We ran hybrid DFT (HSE06) on the $\mathrm{Si_{Hf}}$–$\mathrm{N_{O}}$ complex in HfSiO$_{4}$ (space group I4$_{1}$/amd) (ground-state configuration in each charge state) (remark: it may have changed its form; not checked against measurements) and found that its change in defect formation energy at +2% biaxial strain in the (001) plane for charge state +1, with the Fermi level at the VBM is 437 meV.